{"compound": "chalcopyrite CdSb₂Sn", "system": "(110) slab, 4.6 Å film", "method": "DFT-r2SCAN", "computed bandgap [eV]": 0.88}
{"compound": "HfTaGe", "space_group": "P4/nmm", "system": "(001) surface, 14.8 Å film", "method": "MGGAC", "computed bandgap [eV]": 0.00}
{"compound": "tetragonal FeIr₂Ti₃", "space_group": "P4/mmm", "system": "(110) slab, 6.2 Å film", "method": "r²SCAN+rVV10", "computed bandgap [eV]": 0.00}
{"compound": "tetragonal Ir₂Sc₃Zn", "space_group": "P4/mmm", "system": "(110) slab, 4.5 Å film", "method": "DFT-HSE06", "computed bandgap [eV]": 0.00}
{"compound": "Ac2S2Te", "space_group": "P-3m1", "system": "(11-20) surface, 9.7 Å film", "method": "DFT-HSE06", "computed bandgap [eV]": 2.74}
{"compound": "Sc2Sb", "system": "(101) film, about 7 Å thick", "method": "WC", "computed bandgap [eV]": 0.00}
{"compound": "tetragonal Cl₅Fr₂OTa", "space_group": "I4mm", "system": "(100) slab, 7.1 Å film", "method": "DFT-HSE06", "computed bandgap [eV]": 4.31}
{"compound": "monoclinic C₂Mg", "space_group": "C2/m", "method": "DFT-HSE06", "computed bandgap [eV]": 3.63}
{"compound": "MnB4", "space_group": "Pnnm", "system": "(010) surface, 8.0 Å film", "method": "DFT-HSE06", "computed bandgap [eV]": 0.00}
{"compound": "Pt5Ag", "space_group": "P4/mmm", "system": "(110) surface, 5.9 Å film", "method": "DFT-HSE06", "computed bandgap [eV]": 0.00}
{"compound": "tetragonal Au₃Ni", "space_group": "P4/mmm", "method": "DFT (LDA)", "computed bandgap [eV]": 0.00}
{"compound": "tetragonal CaLa₄Zn₅", "space_group": "P4/mmm", "system": "(101) slab, 10.8 Å film", "method": "DFT-r2SCAN", "computed bandgap [eV]": 0.00}
{"compound": "D022 TaNi3", "space_group": "I4/mmm", "system": "(100) surface, 7.2 Å film", "method": "DFT-r2SCAN", "computed bandgap [eV]": 0.00}
{"compound": "monoclinic HSe₂Y", "space_group": "P2₁/m", "method": "N12-SX", "computed bandgap [eV]": 2.67}
{"compound": "orthorhombic Ir₅Pt", "space_group": "Cmmm", "method": "DFT-HSE06", "computed bandgap [eV]": 0.00}
{"compound": "RbAg3Se2", "space_group": "P-3m1", "method": "DFT-HSE06", "computed bandgap [eV]": 2.71}
{"compound": "monoclinic Al₄MnPd₂", "space_group": "C2/m", "method": "DFT-PBEsol", "computed bandgap [eV]": 0.00}
{"compound": "NbWMo2", "space_group": "F-43m", "system": "(110) surface, 6.7 Å film", "method": "HISS", "computed bandgap [eV]": 0.00}
{"compound": "cubic OTi₃Zn₂", "space_group": "P4₁32", "system": "(001) slab, 10.1 Å film", "method": "DFT-HSE06", "computed bandgap [eV]": 0.00}
{"compound": "hexagonal Bi₂InPd₆", "space_group": "P-62m", "method": "DFT-PBEsol", "computed bandgap [eV]": 0.00}
{"compound": "trigonal CuH₆IrK₂", "space_group": "P-3m1", "system": "(11-20) slab, 5.6 Å film", "method": "DFT-r2SCAN", "computed bandgap [eV]": 2.00}
{"compound": "orthorhombic Hf₂IrPd", "space_group": "Cmcm", "system": "(001) slab, 8.6 Å film", "method": "r²SCAN+SOC", "computed bandgap [eV]": 0.00}
{"compound": "hexagonal Be₂Re", "space_group": "P6₃/mmc", "method": "HISS", "computed bandgap [eV]": 0.00}
{"compound": "monoclinic BaO₃RhSr", "space_group": "C2/m", "system": "(100) slab, 13.0 Å film", "method": "DFT-HSE06", "computed bandgap [eV]": 0.00}
{"compound": "cubic CaSiSr", "space_group": "F-43m", "system": "(110) slab, 5.2 Å film", "method": "DFT-HSE06", "computed bandgap [eV]": 0.70}
{"compound": "Sr2MgAu", "space_group": "P4/mmm", "system": "(110) surface, 10.8 Å film", "method": "DFT-HSE06", "computed bandgap [eV]": 0.00}
{"compound": "orthorhombic CuHf₂Si₄", "space_group": "Cmcm", "method": "HISS", "computed bandgap [eV]": 0.00}
{"compound": "LuBiO4", "space_group": "I41/a", "method": "DFT-r2SCAN", "computed bandgap [eV]": 1.15}
{"compound": "trigonal Cu₂P₂U", "space_group": "P-3m1", "method": "DFT-HSE06", "computed bandgap [eV]": 0.00}
{"compound": "monoclinic Cd₂Hg₂Se₂Te₃Zn", "space_group": "Cm", "method": "revM06", "computed bandgap [eV]": 2.03}
{"compound": "monoclinic SSe₃Sn₃", "space_group": "P2₁/m", "method": "optB86b-vdW", "computed bandgap [eV]": 0.00}
{"compound": "SrPt2SnAs", "space_group": "P21/m", "system": "(100) surface, 9.1 Å film", "method": "DFT-r2SCAN", "computed bandgap [eV]": 0.00}